With r2SCAN+rVV10, we obtain for a 4-atom Mn cluster on TiN(111), with a full layer of O in the places of the next N (lowest flat-lying form) (remark: an idealized termination) a minimum Mn–Mn distance within the cluster of 2.93 Å, a d$_{min}$ to surface O of 2.08 Å, a net Bader charge of the cluster of 3.62 e, a Σm_Hirshfeld over the cluster atoms (spin only) of 0.6 μB and an adhesion energy from a single-point free-cluster reference at the supported geometry (positive if bound) of 7.65 eV. Calculations on 6-atom Mn cluster on the Cu(100) surface (lowest flat-lying form) with r2SCAN+rVV10 yield a minimum Mn–Mn distance within the cluster of 2.60 Å, a d$_{min}$ to surface Cu of 2.48 Å, a net Bader charge of the cluster of 2.20 e, a Σm_Hirshfeld over the cluster atoms (spin only) of 9.7 μB and an adhesion energy from a single-point free-cluster reference at the supported geometry (positive if bound) of 13.16 eV.